amorphous phase of In-Ga-Zn-O with 3:2:1 cation stoichiometry, O atom (bonded to 2 In and 2 Ga; 2.44 Å from the defect) at interstitial H (charge -1; as H on metal; nearest metals Ga at 1.7 Å, Zn at 1.7 Å, Ga at 2.4 Å, In at 2.9 Å and In at 2.9 Å) by r2SCAN (remark: not checked against measurements; a learned potential made the glass; usually not the lowest form at this charge; without the cell's charged background, about 0.2 eV higher per unit of positive charge; with the core hole its sign may differ) => initial-state contribution to the O 1s binding energy shift from the average over O atoms in the defect-free film 0.07 eV, initial-state O 1s core-level binding energy shift relative to the same atom in the defect-free structure -0.35 eV
gallium zinc oxide (amorphous, 2 Ga per 1 Zn), O atom (bonded to 1 Ga and 3 Zn; 2.47 Å from the defect) at an O vacancy (charge 0; the missing O was bonded to 2 Ga and 1 Zn; nearest metals Zn at 1.6 Å, Ga at 1.7 Å, Ga at 2.4 Å, Ga at 3.1 Å and Ga at 3.2 Å) by r2SCAN (remark: not checked against measurements; a learned potential made the glass; with the core hole its sign may differ) => initial-state contribution to the O 1s binding energy shift from the average over O atoms in the defect-free film 0.59 eV, initial-state O 1s core-level binding energy shift relative to the same atom in the defect-free structure 0.45 eV
amorphous-phase Ga2O3, O atom (bonded to 4 Ga; 2.47 Å from the defect) at an O vacancy with one H 2.9 Å away (charge -1; as H on metal; the missing O was bonded to 3 Ga; the metals nearest to the vacant site are Ga at 1.3 Å, Ga at 1.6 Å, Ga at 2.6 Å, Ga at 3.5 Å and Ga at 3.5 Å) by r2SCAN (remark: not checked against measurements; a learned potential made the glass; metals trap two of the electrons; without the cell's charged background, about 0.2 eV higher per unit of positive charge; with the core hole its sign may differ) => initial-state contribution to the O 1s binding energy shift from the average over O atoms in the defect-free film 0.46 eV, initial-state O 1s core-level binding energy shift relative to the same atom in the defect-free structure -0.34 eV
amorphous phase of In-Ga-Zn-O with 2:3:1 cation stoichiometry, O atom (bonded to 1 In and 2 Ga; 3.10 Å from the defect) at interstitial H (charge -1; as a hydroxyl; nearest metals In at 2.3 Å, Ga at 2.5 Å, Ga at 2.6 Å, Ga at 2.7 Å and Zn at 3.0 Å) by r2SCAN (remark: not checked against measurements; a learned potential made the glass; metals trap two of the electrons, and in HSE06 such forms are almost never as stable as charge +1; includes a lasting rearrangement of the glass; without the cell's charged background, about 0.2 eV higher per unit of positive charge; with the core hole its sign may differ) => initial-state contribution to the O 1s binding energy shift from the average over O atoms in the defect-free film 0.00 eV, initial-state O 1s core-level binding energy shift relative to the same atom in the defect-free structure -0.32 eV